Within TASK on r2SCAN geometries, As-doped Ge (Fd-3m, 2.0×10²⁰ cm⁻³, 0.463 at.% substitutional As) (periodic dopants in the neutral charge state, undoped r2SCAN lattice vectors, spin-orbit effects omitted, bottom of the conduction band taken at L) (remark: not checked against measurements) is found to have a doping-induced shift of the lowest level of the split conduction band edge of -0.114 eV, a spectral weight of the lowest sublevel of the split CBM of 23 %, a shift of the second-lowest split CBM level upon doping of -0.018 eV and a spectral weight of the second-lowest sublevel of the split CBM of 75 %.

N2* -> 2 N* on Si-terminated CoSi2(111) was studied in RPBE//rev-vdW-DF2 (remark: the surface itself rearranges; a much lower path may exist), where its activation energy (Ea) relative to the adsorbed reactant state equals 2.96 eV and its apparent activation barrier, referenced to the gas-phase reactant equals 3.00 eV.

A surface Mo atom (bonded to 10 Mo, and to O of the adsorbate; 0.1 Å above the adsorbate-free surface's top heavy atom) beside intact adsorbed H2O on adsorbate-free Mo (110) facet (at a coverage of 0.89/nm²) was studied in r2SCAN+rVV10 (remark: at best metastable, as a reacted form is lower), where its smallest bonded Mo–Mo distance equals 2.73 Å, its largest bond length d(Mo–Mo) equals 3.16 Å and its r(Mo_surf–O_ads) equals 2.29 Å.

The (N_O + H_i) complex in baddeleyite-type HfO2 (charge -1, spin 1/2, on the O site with 3 Hf at a mean 2.08 Å, about C1 symmetry, nucleus: Hf with 7 O at 2.06 to 2.24 Å, 3.38 Å from the atom with the most spin) was studied in HSE06 (remark: this charge is never the stable one), where its Voronoi spin population of the atom equals 0.034 electrons, its s contribution to the site's PAW-sphere spin magnetisation equals 0.001 electrons and its d contribution to the site's PAW-sphere spin magnetisation equals 0.033 electrons.

Within r²SCAN, an O atom (bonded to 2 In and 2 Zn; 3.02 Å from the defect) at interstitial H (charge -1; as a hydroxyl; nearest metals Zn at 2.4 Å, Zn at 2.4 Å, Ga at 3.1 Å, In at 3.4 Å and Ga at 3.4 Å) in non-crystalline In–Ga–Zn oxide with [In]:[Ga]:[Zn] = 1:1:4 (remark: not checked against measurements; a learned potential made the glass; metals trap two of the electrons, and in HSE06 such forms are almost never as stable as charge +1; without the cell's charged background, about 0.2 eV higher per unit of positive charge; with the core hole its sign may differ) is found to have an initial-state O 1s core-level shift (CLS) from the mean O binding energy in the defect-free film of -0.35 eV and a defect-induced initial-state shift in the O 1s binding energy of the same atom of -0.27 eV.

Within LAK on r2SCAN geometries, an O atom (bonded to 2 Ga and 2 Zn; 2.81 Å from the defect) at an O vacancy (charge +2; the missing O was bonded to 1 In and 2 Ga; nearest metals Ga at 2.6 Å, In at 2.7 Å, Ga at 2.8 Å, Zn at 3.3 Å and Ga at 3.3 Å) in non-crystalline In–Ga–Zn oxide with [In]:[Ga]:[Zn] = 2:1:2 (remark: such values missed their lab check; a learned potential made the glass) is found to have a nuclear quadrupole coupling constant C_Q of ¹⁷O of -2.39 MHz.

Au on Zn's site in zinc-blende ZnSe [F-43m] was studied in HSE06 (remark: a charge may not be stable), where its PL band width W(300 K) for electron capture by the 0 state equals 0.25 eV.

a free-standing (001) film of 2 cation layers cut from polar orthorhombic (Pca21) Hf0.5Zr0.5O2 (polar axis c, Hf and Zr in alternate planes, with 2 H2O taken up on each face per 26 Å² cell) was studied in HSE06 on r2SCAN+rVV10 geometries (remark: not checked against measurements; includes the effect of the field from its faces' net charge; it may have no barrier to the lower form; only metastable), where its surface excess energy per unit area relative to the parent crystal and gaseous H2O at 0 K, averaged over both sides equals 0.037 J m-2 and its ΔE vs. bulk m-phase (P21/c) and free H2O at 0 K equals 97.5 meV per cation.

Within ωB97X-D3(BJ), gaseous SbOBr⁻ (doublet, anion of: bromooxoantimony) is found to have an ω_harm (mode 1 of 3, numbered by increasing wavenumber) of 142 cm^-1, an ω_harm (mode 2 of 3, numbered by increasing wavenumber) of 202 cm^-1 and an ω_harm (mode 3 of 3, numbered by increasing wavenumber) of 822 cm^-1.

Within HSE06, Ge-doped t-Hf0.5Zr0.5O2 (P42/nmc, 9.38% Ge on cation sites) (σ = 0, single SQS configuration, Zr15Hf14Ge3O64) (remark: not checked against measurements; the tetragonal cell is distorted, and is tetragonal only on average) is found to have a shortest pseudocubic lattice parameter of 5.049 Å, an intermediate pseudocubic lattice parameter of 5.051 Å and a longest pseudocubic axis of 5.233 Å.

the reaction ScCp2* + AlH(CH3)2Cl* → ScHCp2* + Al(CH3)2Cl* on Al/Sc-terminated Al3Sc(111) was studied in optB88-vdW//rev-vdW-DF2 (remark: this method puts whole depositions too far uphill), where its reaction energy with each species adsorbed separately equals -0.18 eV.

Within HSE06, CdLa2Rh2 [P4/mbm, No. 127] (crystal structure from r2SCAN) is found to have a (ρ₀λ)_a, constant mean free path of 27.0 ×10⁻¹⁶ Ω m², a resistivity–mean free path product for transport along c, constant-λ approximation of 16.3 ×10⁻¹⁶ Ω m² and a resistivity scaling figure of merit ρλ (constant-λ approximation, from orientation-averaged σ) of 22.2 ×10⁻¹⁶ Ω m².

Within r2SCAN on HSE06 geometries, the (V_C + V_Si) complex in 4H-CSi (4H polytype, charge 0, spin 1, on the hexagonal site of Si and the quasi-cubic site of C, about Cs symmetry, nucleus: Si with 4 C at 1.83 to 1.91 Å, 1.83 Å from the atom with the most spin, mean of 2 alike, the 3rd highest in isotropic coupling's size of 3 such) (remark: the ground state is unsure; the isotropic part lacks core polarization) is found to have an isotropic HFCC of ²⁹Si of 8.72 MHz and an axial component b of the ²⁹Si hyperfine tensor (A∥ = a + 2b) of -0.53 MHz.

Mo substitution for Al at the (101)[010] symmetric tilt GB in CuAl2 (θ phase) (solute at the Al site with the most free volume, 1 atom per 0.92 nm²) was studied in r²SCAN (remark: not checked against measurements; a lower structure of the clean boundary exists), where its E_seg vs. substitutional solute in bulk CuAl2 (E_seg < 0: segregation favored) equals 0.20 eV.

rs-MgO (16-f.u. supercell, 12 Mg replaced with Be) (lowest-energy configuration found, zero stress, space group I4132, pseudocubic axes with a ≤ b ≤ c) was studied in PBEsol (remark: the same calculation in PBEsol on the r2SCAN+rVV10 structure missed its lab check; the rock-salt cell is probably only metastable; the structure is a saddle, not a minimum), where its optical dielectric constant along the a axis equals 3.60, its high-frequency dielectric constant along b equals 3.60 and its ε∞ (E ∥ c) equals 3.60.

SiCl3CH3 adsorbed on the (110) facet of Mo3Si with Si as the terminating layer was studied in detailed balance with unit sticking on r2SCAN+rVV10//rev-vdW-DF2 (remark: the same calculation in rev-vdW-DF2 missed its lab check on binding energies), where its log10 of the desorption rate constant in s⁻¹ at 200 °C equals 11.2, its log10 of the desorption rate constant in s⁻¹ at 300 °C equals 12.0 and its log10 of the desorption rate constant in s⁻¹ at 400 °C equals 12.5.

Within HSE06, VRh3 [Pm-3m] (r2SCAN structure) is found to have a ρ₀λ figure of merit in the constant-mean-free-path approximation of 10.2 ×10⁻¹⁶ Ω m².

Within optB88-vdW//rev-vdW-DF2, the AlH2(N(CH3)3) adsorbate on Ir(111) (remark: the same calculation in rev-vdW-DF2 missed its lab check) is found to have an E_f (vs. Al(s), CH4(g), NH3(g), H2(g)) of -1.51 eV.

the gas-phase dissociative electron attachment e⁻ + SiH2(NHtBu)2 → SiH2(NHtBu) + NHtBu⁻ was studied in r2SCAN-D4//ωB97X-D3(BJ) (remark: not checked against measurements), where its thermochemical threshold at 0 K equals 3.31 eV.

An O atom (neighbours Ga at 1.86 Å (which has 4 O), In at 2.10 Å (5 O), In at 2.10 Å (4 O); 2.46 Å from the defect) at interstitial H (charge 0; as H on metal; nearest metals Zn at 1.8 Å, In at 2.2 Å, In at 3.0 Å, Zn at 3.1 Å and Zn at 3.3 Å) in low-density amorphous InGaZnO4 (5.53 g/cm³) was studied in HSE06 on r2SCAN geometries (remark: a learned potential made the glass; the structure isn't a minimum in HSE06; this form is never the stable one in HSE06), where its contact hyperfine parameter for O-17 equals -18.1 MHz, its smallest-magnitude ¹⁷O A-tensor principal component equals -10.4 MHz, its oxygen-17 principal hyperfine parameter A of intermediate magnitude equals -10.5 MHz and its largest-magnitude principal value of the ¹⁷O hyperfine tensor equals -33.4 MHz.

Within ωB97M-V/SMD//B3LYP-D4, the third intermediate in the aqueous cleavage of the Ge-Ge bond of GeH(OH)2-GeH3 (a cluster model of germanium) by F⁻ (3 further explicit waters, etchant at 1 mol/L, associative path; at this point: with the bond broken and a new group on the center) is found to have a central Ge atomic charge (IAO) of 1.51 e, a net atomic charge of the leaving Ge from IAO population analysis of -0.38 e and a Wiberg bond order of the new Ge–F bond of 0.48.

H2_ads + Cl_ads -> HCl_ads + H_ads on t-WSi2(112) (Si-terminated) was studied in optB88-vdW//rev-vdW-DF2 (remark: not checked against measurements), where its reaction energy with each species adsorbed separately equals 0.79 eV.

Within r²SCAN, Al vacancy migration along the Σ3 [1-10](112) symmetric tilt GB of RhAl (CsCl structure) (remark: not checked against measurements) is found to have a defect segregation energy with respect to bulk RhAl (negative = bound) of 0.20 eV.

Within r2SCAN+rVV10, rs-Al0.67Sc0.33N with 12.5% Ge and 4.17% charge-compensating vacancies on the cation sites (σ = 0, single SQS configuration, Al24Sc16Ge6N48) is found to have a mean Bader charge on Al atoms of 2.52 e, a mean Bader charge on Sc atoms of 1.90 e, a mean Bader charge on Ge atoms of 2.06 e and a mean Bader charge on N atoms of -2.15 e.